Calculated properties

SevenNet-0 (machine-learned potential) gives TiTaC (P21/m) a minimum optical phonon frequency ω_min at the Γ point (imaginary modes negative) of 120.2 cm-1.